Computed values

Crystal; Space group; Theory; Formation energy [eV per atom]
ZrCuTlSeS2; Cmcm; r²SCAN; -1.12
CuErSrTe3; Cmcm; r2SCAN+rVV10; -1.40
Sn4Ba; I4/mmm; r²SCAN; -0.33
Mn11Si5; Pm-3m; r²SCAN; -0.20